DFT results

formula & case & functional & remark & coadsorption energy E$_{coads}$ of both reactant molecules (negative = bound) [eV] & reaction energy from separated reactants to separated products [eV] & ΔE (separated reactants → adsorbed products) [eV] & ΔE$_{des}$ for removal of both gas-phase products [eV] \\
\hline
α-quartz SiO2(10-10) with 7.6 vicinal silanols per nm² & etch step (*O)3Si(OH) + HF(g) + H2O(g) → (*O)3SiF + H2O(g) + H2O(g) (HF replacing OH, with H2O as the proton's relay), 1.31 nm² cell & RPBE//r²SCAN+rVV10 & not checked against measurements & -0.59 & -0.05 & -0.60 & 0.56 \\